DFT results

At the DFT (PBEsol) level, monoclinic Lu2TaBiO8 (lutetium tantalum bismuth oxide) in C2 shows an atomic volume of 12.1 A^3/atom.
At the PBEsol+D3 level, RbGeAs in P3m1 (remark: doubtful: the gap is so narrow that the bands may be inverted) shows a directionally averaged hole effective mass (harmonic mean) of 0.178 m_0.
At the DFT (r2SCAN) level, tetragonal Zr2Ti2GeSi in P4mm ((001) biaxial strain, ε = +2%) shows an a of 3.889 angstrom, a c of 7.298 angstrom, a mass density of 5.701 g/cc, a mean NN distance of 2.738 angstrom, a shortest bond length from Ti to its first coordination sphere of 2.684 angstrom and a maximum first-shell bond length around titanium of 2.750 angstrom.
At the DFT (PBEsol) level, monoclinic Li2MgGeS2Se2 in C2 shows a θD from elastic constants of 265.2 K.
According to hybrid DFT (HSE06), tetragonal ScZrCoZn intermetallic in P4mm (strained +4.5% in shear between [001] and [100]) has a computed band gap of 0.00 eV.
At the AM05 level, cubic Hf2AgGa intermetallic in Fm-3m (remark: without LO-TO splitting) shows a highest Γ-point phonon frequency of 171 1/cm.
At the optPBE-vdW level, monoclinic GaCl2I in C2/m (under an applied pressure of 6 GPa) shows a lowest zone-center optical phonon frequency (negative if imaginary) of -32.23 1/cm.
According to SCAN, Pt2AgZn in Pmmm has a formation enthalpy of -0.27 eV/atom.
At the DFT (r2SCAN) level, cubic IrPTe in P2_13 shows a formation enthalpy of -0.59 eV/atom.
At the DFT (LDA) level, orthorhombic HfTaN (hafnium tantalum nitride) in Pmn2_1 shows a DOS within ~0.2 eV of EF of 0.271 states/eV per atom.
According to HSE03, L12 Fe3Ga in Pm-3m (-2% biaxial strain in the (001) plane) has a computed band gap of 0.00 eV.
According to mBEEF, orthorhombic TaTiGe2Si2 in Amm2 has a computed band gap of 0.00 eV.